nickel monosilicide (space group #62), freestanding 0.84-nm-thick (001)-oriented thin film, 12 atomic layers, both faces Si-terminated and cut 0.59 Å above the next Ni layer by r2SCAN meta-GGA (remark: magnetic here, unlike the bulk, perhaps spuriously; another spin state competes) -> highest atom-resolved magnetic moment 0.06 Bohr magnetons, minimum atomic magnetic moment m_min (negative when opposite to the largest moment) 0.00 Bohr magnetons, summed site magnetic moments Σm_i per 12-atom cell 0.34 Bohr magnetons